Calculated properties

* amorphous In-Zn oxide (In:Zn = 2:1), O atom (bonded to 2 In and 1 Zn at 2.01 to 2.10 Å), defect-free, quenched sample 4: LAK on r2SCAN geometries (remark: such values missed their lab check; a learned potential made the glass) oxygen-17 quadrupolar coupling C_Q 4.73 MHz
* amorphous In-Zn oxide (In:Zn = 5:1), O atom (bonded to 3 In; 2.98 Å from the defect) at an O vacancy holding two H (charge 0; as two H on metals; the missing O was bonded to 3 In; nearest metals In at 2.0 Å, In at 2.3 Å, In at 2.5 Å, Zn at 2.9 Å and In at 3.4 Å): DFT (r2SCAN) (remark: such values missed their lab check; a learned potential made the glass) oxygen-17 quadrupolar coupling C_Q 5.72 MHz, asymmetry ηQ of the quadrupole coupling tensor 0.63
* amorphous InGaZnO4 (cooled at 3 K/ps), O atom (bonded to 1 In, 1 Ga and 2 Zn; 3.66 Å from the defect) at interstitial H (charge +1; as a hydroxyl; nearest metals In at 2.6 Å, In at 2.6 Å, In at 2.6 Å, Zn at 2.7 Å and Zn at 3.0 Å): DFT (r2SCAN) (remark: such values missed their lab check; a learned potential made the glass) oxygen-17 quadrupolar coupling C_Q 2.96 MHz, asymmetry ηQ of the quadrupole coupling tensor 0.40
* a-InGaZnO (In:Ga:Zn = 1:4:1), O atom (bonded to 2 Ga and 1 Zn; 3.82 Å from the defect) at an O vacancy (charge +2; the missing O was bonded to 2 Ga and 1 Zn; nearest metals Ga at 2.1 Å, Ga at 2.4 Å, Ga at 2.8 Å, Ga at 3.0 Å and Zn at 3.2 Å): HSE06 on r2SCAN geometries (remark: such values missed their lab check; a learned potential made the glass) oxygen-17 quadrupolar coupling C_Q 4.91 MHz